Computed values

In3AlO6 (#148), gap: HSE06, wavelength: 589, thickness: 500
functional: r2SCAN with independent particles and HSE06's gap
difference in optical absorption threshold between polarizations: 0.10 eV
linear absorption coefficient at a wavelength of 589 nm: 0.00 per μm
maximum theoretical power conversion efficiency (PCE) of a solar absorber layer 500 nm thick: 0.3 %
electronic contribution to the relative permittivity at the independent-particle level: 3.71
Abbe number: 29.8

FrNb3O6 (#148), (0001)-oriented surface
functional: r2SCAN+rVV10
specific surface energy: 0.40 J/m2

La3NdNi4 (#156)
functional: DFT-r2SCAN
cell volume per atom: 25.7 Å^3/atom

D019 YAl3, (10-11)-oriented surface
functional: DFT-r2SCAN
E_vac − EF: 4.04 eV

Rb2GeBr4 (#84)
functional: DFT-r2SCAN
net magnetic moment μ: 0.00 Bohr magnetons per atom

Cd31NbTe24Se8 (#35)
functional: r2SCAN+rVV10
remark: the magnetic order is undecided
largest site-resolved magnetic moment: 1.68 Bohr magnetons
μ0M: 0.02 T
magnitude of the spin polarisation of the Fermi-level density of states: 75 %
min(E_non-FM) − EFM: 0.0 meV per magnetic atom

Cr2MnC2 (Cmcm)
functional: DFT-r2SCAN
cell volume per atom: 9.1 Å^3/atom

RuSiAsP (#62)
functional: G0W0 with spin-orbit coupling
calculated band gap: 0.97 eV

PbGa2S4 (Fddd)
functional: r2SCAN+rVV10
net magnetic moment μ: 0.00 Bohr magnetons per atom

SnGe2Si2 (#82)
functional: r2SCAN+rVV10
calculated density: 4.52 g cm⁻³
energy relative to the most stable decomposition products: 56 meV per atom
atomization energy per atom: 4.19 eV atom⁻¹

V3O4 (#227)
functional: DFT-r2SCAN
calculated density: 4.83 g cm⁻³
energy relative to the most stable decomposition products: 3 meV per atom
atomization energy per atom: 6.18 eV atom⁻¹

MgTa2N3 (#193)
functional: DFT-HSE06
calculated band gap: 0.16 eV